Computed values

monoclinic Ba3Si2As4 in C2/c, (001)-oriented surface, d_slab = 12.9 Å
functional: r2SCAN+D4
VBM depth below vacuum: 3.85 eV

Hf3S5Te in P31m, sheet, 4 layers
functional: r2SCAN+D3(BJ)
remark: doubtful
VBM depth below vacuum: 6.00 eV

monoclinic TiTa3NbC4 in Cm
functional: HSE06 hybrid DFT
remark: doubtful: it includes the strain energy of another functional's geometry
heat of formation: -0.82 eV per atom

thortveitite-type scandium pyrogermanate, Ni substitutional on Ge, substitution level 1/8
functional: HSE06 hybrid DFT
lattice parameter a: 6.448 Å
b-axis lattice constant: 8.816 Å
unit-cell parameter c: 4.970 Å
mean distance between the dopant and its 4 nearest neighbours: 1.837 Å
volumetric strain based on volume per atom: 0.611 %